Simulation summary

## trigonal MnCdTe₂ (P3m1, No. 156)
PBE+U results
remark: not the ground state
conduction-band effective mass: 0.09 m0

## trigonal SrBa₂O₃ (P3̄m1, No. 164)
HSE06 results
calculated widest gap in the density of states around E_F: 3.780 eV
calculated gap between the highest occupied and lowest unoccupied levels: 3.780 eV

## rhombohedral Ag₂ClBr(112̄0) surface (R3̄m, No. 166), thickness t = 3.9 Å
HSE06@PBE results
E_vac − E_VBM: 7.02 eV

## trigonal SnSi₃C₄ (P3m1, No. 156)
HSE06@PBE results
calculated smallest direct gap: 3.581 eV